Task: estimate the PET-MAD-S 1.6 (machine-learned potential) result for IrPt2Ni5Si8 in Pm, no. 6 (biaxially strained by -1.2% in the (001) plane).
Answer: volume 12.8 Å3/atom

Task: estimate the revTPSS result for alpha′-Ag3In in Pm-3m (+0.5% biaxial strain in the (110) plane).
Answer: density of states within about 0.2 eV of the Fermi energy 0.287 states/eV per atom, mean Fermi velocity ⟨vF⟩ 12.48 10⁵ m/s, energy difference ΔE with respect to the unstrained lattice 0.435 meV atom⁻¹ and average in-plane stress (tensile positive) 0.940 GPa

Q: What does PBEsol give for ordered Mg0.5Zn0.5O in P3m1, no. 156 (+2% [0001] uniaxial strain, lateral dimensions fixed)?
A: The energy difference ΔE with respect to the unstrained lattice is 1.981 meV atom⁻¹ and the σ (uniaxial, tension positive) is 3.500 GPa.

Q: What does PBEsol give for barium aluminum tantalate (Ba2AlTaO6) in Fm-3m, no. 225 (initially R-3)?
A: The relative energy E_rel (reference: Fm-3m structure) is 0.01 meV atom⁻¹, the Poisson's ratio (Voigt–Reuss–Hill average) is 0.252, the aggregate compressional wave velocity VP is 6.407 km s⁻¹, the isotropic aggregate VS is 3.691 km s⁻¹ and the θD from elastic constants is 525.6 K.

Q: What does PBE give for CdSiN2 in R3m, no. 160 (lattice fixed to that of ZnSiN2) (remark: doubtful: the gap is so narrow that the bands may be crossed or inverted)?
A: The computed smallest valence-to-conduction band gap at the same k-point is 0.124 eV.

Task: estimate the LDA result for cubic gallium antimonide.
Answer: bulk elastic modulus 56 GPa
In experiments on GaSb (F-43m), the bulk modulus is 57.92 GPa.

Task: estimate the MACE-MPA-0 (machine-learned potential) result for FeCo2Ni4Cu in Pmm2, no. 25.
Answer: formation enthalpy 0.00 eV atom⁻¹

Q: What does PBEsol give for Pt5RuGe2Si in Pm, no. 6?
A: The density of states within about 0.2 eV of the Fermi energy is 0.542 states/eV per atom.

Q: What does rigid-ion Morse (force field) give for BaSr2Ti3O9 in Cmmm?
A: The bulk elastic modulus is 166 GPa.

Task: estimate the rigid-ion Morse (force field) result for rutile GeO2 in P42/mnm (-1% biaxial strain in the (100) plane).
Answer: energy difference ΔE with respect to the unstrained lattice 3.215 meV atom⁻¹ and average in-plane stress (tensile positive) -5.524 GPa

Task: estimate the RPBE result for B2 CoFe in Pm-3m (-3% uniaxial strain along [110], other dimensions held).
Answer: net spin moment 2.30 μB/atom
In experiments on unstrained CoFe (Pm-3m), the saturation moment per atom is 2.4 μB (nearly complete atomic order).

Q: What does PBE give for Tl2Pb2CuO6 in I4/mmm, no. 139 (at 5 GPa)?
A: The volume is 14.7 Å3/atom.

Task: estimate the PBEsol result for InGa2As2Sb in P3m1 (+3% biaxial strain in the (0001) plane).
Answer: out-of-plane strain ε⊥ for the (0001) orientation -1.617 %

Q: What does PBE+D3(BJ) give for CdHgBr2I2 in P-4m2 (+1% uniaxial strain along [110])?
A: The average transverse strain is -0.447 %.

Task: estimate the PBE result for Ga2Al2N3As in P3m1, no. 156.
Answer: density of states within about 0.2 eV of the Fermi energy 0.143 states/eV per atom

Task: estimate the PBE+D3(BJ) result for MoSeTe in P-6m2, no. 187 (remark: without LO-TO splitting).
Answer: highest phonon wavenumber at q = 0 (without LO–TO splitting) 336 cm-1

Q: What does PBE give for ordered In0.5Ga0.5Se in P4/mmm, no. 123?
A: The formation enthalpy is -0.39 eV atom⁻¹.

Q: What does MACE-MPA-0 (machine-learned potential) give for LaY2LuO6 in Cm, no. 8 (biaxially strained by -0.75% in the (100) plane)?
A: The energy difference ΔE with respect to the unstrained lattice is 1.359 meV atom⁻¹ and the average in-plane stress (tensile positive) is -2.005 GPa.

Task: estimate the PBEsol result for CoAl4 in I4/m, no. 87 (+1.6% [001] uniaxial strain, lateral dimensions fixed).
Answer: density of states within about 0.2 eV of the Fermi energy 0.483 states/eV per atom, energy difference ΔE with respect to the unstrained lattice 2.141 meV atom⁻¹ and σ (uniaxial, tension positive) 3.063 GPa

Q: What does vdW-DF give for ordered CoNiGe0.5Si1.5 in Pm, no. 6?
A: The density of states within about 0.2 eV of the Fermi energy is 0.427 states/eV per atom.

Task: estimate the PBEsol result for manganese(II) telluride (MnTe) in P63/mmc, no. 194 (biaxially strained by +1% in the (11-20) plane) (remark: doubtful).
Answer: density of states within about 0.2 eV of the Fermi energy 0.326 states/eV per atom

Q: What does PBE give for PdNi2 in Immm, no. 71?
A: The density ρ is 9.899 g/cc, the average nearest-neighbor distance ⟨dNN⟩ is 2.550 Å, the a is 2.652 Å, the cell length b is 3.572 Å, the lattice constant c is 7.927 Å and the Pd-site bond length averaged over the 12 nearest neighbours is 2.617 Å.

Task: estimate the PBE0@PBE result for AgBaGaF6 in P312.
Answer: computed energy gap 5.52 eV

Task: estimate the PBE result for HfGeSi2O8 in I-4m2, no. 119.
Answer: density ρ 5.793 g/cc, average nearest-neighbor distance ⟨dNN⟩ 1.710 Å, a 6.429 Å, lattice constant c 6.037 Å and Ge-site bond length averaged over the 8 nearest neighbours 2.135 Å

Q: What does PBEsol give for AgCuO in Cmcm?
A: The hole effective mass (harmonic mean over directions) is 0.893 m_e.

Task: estimate the rigid-ion Morse (force field) result for ordered Sn0.5Si0.5O2 in P2, no. 3 (biaxially strained by +2.4% in the (100) plane).
Answer: volume 15.2 Å3/atom

Q: What does PBEsol give for ordered Hf0.25Ti0.75O2 in Cmmm, no. 65?
A: The ⟨ε∞⟩ is 7.027 and the isotropically averaged refractive index n(λ → ∞) is 2.651.

Task: estimate the revPBE result for CuZr in Pm-3m (+1% uniaxial strain along [110]).
Answer: density of states within about 0.2 eV of the Fermi energy 1.398 states/eV per atom and mean Fermi velocity ⟨vF⟩ 2.930 10⁵ m/s

Task: estimate the PBEsol result for Fe4PtNi5 in P2/m (-3% biaxial strain in the (100) plane).
Answer: net spin moment 1.40 μB/atom

Q: What does SevenNet-0 (machine-learned potential) give for Eu3GaO in Pm-3m, no. 221?
A: The aggregate compressional wave velocity VP is 3.597 km s⁻¹, the isotropic aggregate VS is 1.904 km s⁻¹ and the θD from elastic constants is 218.3 K.

Q: What does PBE give for HfSiC2 in P3m1, no. 156?
A: The lowest zone-center optical phonon frequency (negative if imaginary) is 33.64 cm-1.

Task: estimate the PBEsol+SOC result for rock-salt vanadium mononitride in Fm-3m, no. 225.
Answer: density of states within about 0.2 eV of the Fermi energy 0.865 states/eV per atom and mean Fermi velocity ⟨vF⟩ 4.306 10⁵ m/s